CH3CH(CH3)NCH adsorbed on Al/Ni-terminated NiAl(110) by optB88-vdW//rev-vdW-DF2 (remark: the same calculation in rev-vdW-DF2 missed its lab check) => E_form (ref. CH4(g), NH3(g), H2(g)) 3.05 eV
the gas-phase reaction ZnF(OH) → ZnF + OH by a collision-limit estimate on r²SCAN-D4//PBE0-D3(BJ) (remark: not checked against measurements) => log10 k_∞ (s⁻¹), upper bound, 200 °C -26.1, log10 k_∞ (s⁻¹), upper bound, 300 °C -18.5, log10 k_∞ (s⁻¹), upper bound, 400 °C -13.2
wurtzite ZnO [P63mc], Ga on Zn's site next to Mg on Zn's site, charge +1, atom: Mg with 4 O at 1.95 to 2.00 Å, part of the defect by PBEsol ΔSCF on r²SCAN geometries (remark: such values missed their lab check, which had only other elements; the frozen core may make Mg's shifts 10 to 20% too large) => ΔE_B(Mg 2p) relative to Mg_Zn (q = 0) 0.54 eV
gas-phase reaction Bi(NEtMe)3 → Bi(NEtMe)2 + NEtMe by a collision-limit estimate on ωB97M-V//PBE0-D3(BJ) (remark: not checked against measurements) => log10 k_∞ (s⁻¹), upper bound, 200 °C 0.1, log10 k_∞ (s⁻¹), upper bound, 300 °C 3.7, log10 k_∞ (s⁻¹), upper bound, 400 °C 6.2
the aqueous cleavage of the Si-O bond of Si(OSiH3)2(CH3)-OSiH3 (a cluster model of a low-k organosilicate) by HF2⁻ with NH4⁺, 3 further explicit waters, etchant at 1 mol/L, its parts already together, associative path by ωB97M-V/SMD//B3LYP-D4 (remark: this method missed its lab check) => Gibbs free energy of activation ΔG‡ at 25 °C for the greatest climb from the reactants or any previously reached minimum 64.2 kJ mol⁻¹, log10(k_Eyring/s⁻¹) per bond at 25 °C with 1 mol/L pre-associated etchant 1.5
pristine α-Al2O3(0001), O atom (bonded to H and C, and to Al of the surface) of intact adsorbed EtOH, surface coverage 0.73 nm⁻² by HSE06 ΔSCF on r²SCAN+rVV10 geometries => O 1s BE (vs. E_vac of the adsorbate-free surface, one-point calibration to experiment) 539.88 eV, XPS chemical shift of O 1s from the substrate component 4.65 eV
ruthenium monosilicide [Pm-3m], random substitution of silicon by ruthenium, 2.8 defects per 100 lattice sites, i.e. 6% of the Si sublattice by r²SCAN on PBEsol geometries => Fermi-level DOS per atom 0.19 states/(eV atom)
gas-phase unimolecular decomposition of the CF2BrI cation to CFBrI + F⁺ by ωB97M-V//ωB97X-D3(BJ) (remark: not checked against measurements) => D(0 K) 12.35 eV
amorphous In-Ga-Zn oxide (In:Ga:Zn = 1:4:1), In atom (neighbours O at 2.09, 2.09, 2.14, 2.25 and 2.41 Å; nearest metal Ga at 3.13 Å; 4.89 Å from the defect) at an O vacancy (charge +1; the missing O was bonded to 3 Ga; nearest metals Ga at 1.8 Å, Ga at 2.0 Å, Ga at 2.2 Å, Zn at 2.9 Å and Ga at 2.9 Å) by r2SCAN meta-GGA (remark: a learned potential made the glass; it may ionize in a larger cell; this form is never the stable one in HSE06) => spin-up minus spin-down s-electron count in the atomic PAW sphere 0.003 electrons, on-site p spin magnetisation within the PAW radius 0.000 electrons, d component of the site-projected spin magnetisation (PAW sphere) 0.000 electrons
interstitial H in amorphous In-Ga-Zn-O with an In:Ga:Zn atomic ratio of 3:1:2, averaged over sites by DD-PBE0 + transition-state theory with r²SCAN prefactors (remark: a learned potential made the glass; not checked against measurements) => log₁₀ Γ (Γ in s⁻¹), minimum-barrier O-to-O proton hop, charge +1, T = 100 °C 4.3, log₁₀ Γ (Γ in s⁻¹), minimum-barrier O-to-O proton hop, charge +1, T = 250 °C 6.7, log₁₀ Γ (Γ in s⁻¹), minimum-barrier O-to-O proton hop, charge +1, T = 400 °C 8.1
gas-phase dissociation GaCl3(NCMe) → GaCl2(NCMe) + Cl, NCMe: acetonitrile by PBE0-D3(BJ)//ωB97X-D3(BJ) (remark: not checked against measurements) => dissociation energy at 0 K 4.37 eV
solid Ru(C5Me5)(C5H7N2) (C5H7N2 has SMILES Cc1cc(C)[n-]n1), molecular P212121 phase with a 4-formula-unit primitive cell by PBE0-D4//rev-vdW-DF2 (remark: the same calculation in rev-vdW-DF2 missed its lab check on differences between like compounds; melting and decomposition are ignored; this method overstates metal-organics' vapor pressures, on average over tenfold; a very soft mode may overstate the entropy and pressure) => decimal logarithm of the saturated vapour pressure in Pa at 25 °C -0.3, decimal logarithm of the saturated vapour pressure in Pa at 75 °C 2.2, decimal logarithm of the saturated vapour pressure in Pa at 125 °C 4.1, decimal logarithm of the saturated vapour pressure in Pa at 175 °C 5.5, sublimation point at 1 Torr 346 K
SiH2I2 adsorbed on (112)-oriented, Si-terminated tetragonal MoSi2 after predeposition of 16.9 Si atoms per nm², slab cell with a surface area of 1.24 nm² by RPBE//rev-vdW-DF2 (remark: the same calculation in rev-vdW-DF2 missed its lab check on clean surfaces; the surface itself rearranges; the layer rearranges into a lower form than its reference; the layer has a lower arrangement that the search missed) => adsorption energy (negative values indicate binding) 0.28 eV, adsorption energy difference from the bare surface (positive if weaker) 0.11 eV
the aqueous half-reaction [CuI(H2O)4]⁺ + e⁻ ⇌ [CuI(H2O)3] + H2O by ωB97M-V/SMD//B3LYP-D4 with 12 explicit outer waters (remark: the method's mean absolute error on like measurements is 0.19 V) => standard reduction potential E° versus the standard hydrogen electrode 0.48 V
carbon [Fd-3m], ordered alloy with tin at a site fraction x = 1/16 on the carbon sublattice, charge-neutral C15Sn cell with F-43m symmetry, under [111] uniaxial tensile stress, remaining stresses zero by r2SCAN meta-GGA => ε_trans (⊥ load, ⊥ [1-10]) at ε_axial = +6.2% -1.6 %, ε_trans (⊥ load, ⊥ [1-10]) at ε_axial = +7.5% -1.9 %
gas-phase reaction ReCl3 → ReCl2 + Cl by PBE0-D3(BJ) (remark: a ground state's spin is unsure) => bond dissociation enthalpy, ΔH_298 318.1 kJ mol⁻¹, reaction entropy at 298 K and 1 bar 107 J/(mol K)
CaZrO3 with the perovskite structure, (001)-oriented film under -2% biaxial strain, space group P21/m by DFT (PBEsol) (remark: not checked against measurements) => frequency of the lowest optical mode at Γ in the 20-atom cell without LO-TO splitting 82 cm-1, frequency of the highest zone-center optical mode (20 atoms per cell, no LO/TO splitting) 782 cm-1
the gas-phase dissociative electron attachment e⁻ + isoprene → CH3C(CH2)CCH2 + H⁻, parent molecule: 2-methyl-1,3-butadiene by ωB97M-V//ωB97X-D3(BJ) (remark: not checked against measurements) => E_th (thermochemical, 0 K) 3.47 eV
Si(100)-(2×1), with one F on each dimer atom, band of the Si-F stretch of F bonded to Si (8 modes per cell), 1.2 nm² cell by DFT (PBEsol) => bond length averaged over the stretching bonds 1.614 Å
dried non-crystalline SiO2 with strained, surface-exposed Si and free OH at an areal density of 1.4 nm⁻², C atom (in CH3O3S; bonded to 3 H and S) of reacted MeSO3H (split into CH3O3S (on Si) and H (on O)), surface coverage 0.69 nm⁻² by r²SCAN on r²SCAN+rVV10 geometries (remark: one small patch, and a learned potential made the glass; the surface is metastable, as it has a lower form; other products may be lower) => net Bader charge of the carbon atom in the ground state -0.17 e, Bader charge of C with the core hole (hole charge included) -1.19 e, Bader electrons gained by the adsorbate upon core-hole creation (overestimates the charge transfer) 0.07
TiN(111) capped by 1 ML O in the next-layer N positions, with one in three O bearing H, reaction O-H* + RuCp2 → O-Ru(C5H5)* + CpH (RuCp2 = bis(cyclopentadienyl)ruthenium), in-plane cell area 0.93 nm² by r²SCAN+rVV10 => newly formed Ru-O bond length in the product 2.20 Å
polar orthorhombic (Pca21) ZrO2 with Sc on 6.25% of the cation sites and compensating vacancies on 1.56% of the O sites, (111) film at -1% biaxial strain, one quasi-random Zr30Sc2O63 cell by DFT (PBEsol) (remark: not checked against measurements) => orientationally averaged static dielectric constant, clamped cell 25.3, through-thickness static dielectric constant at fixed strain 25.5, tr(ε_∞)/3 5.46, static relative permittivity ε_r along the long axis a at constant strain 21.7, static dielectric constant along b at fixed strain 26.8, static dielectric constant along the polar c axis at fixed strain 27.4
one Pd atom on free-standing graphene with a single C vacancy under 6% biaxial tensile strain, where the adatom comes to rest by r²SCAN+rVV10 => net Bader charge of Pd 0.45 e, local magnetic moment on the Pd atom from Hirshfeld partitioning 0.00 μ_B, net magnetic moment (spin) 0 μ_B, shortest Pd-C distance 1.94 Å
gas-phase dissociative electron attachment e⁻ + (CH2SiH3)2 → SiH3CH2CH2⁻ (as loosely held pieces) + SiH3, parent molecule: 1,4-disilabutane by ωB97M-V//ωB97X-D3(BJ) (remark: not checked against measurements) => E_th (thermochemical, 0 K) 2.95 eV